Computed values

Compound  Space group  Case  experiment  Theory  me* [m0]
Kr  P63/mmc  at 0.5 GPa  Kr (solid, Fm-3m) at ambient pressure: electron mass 0.5 m_e (from Wannier series of methyl iodide impurity, impurity absorption spectra)  MS2  0.49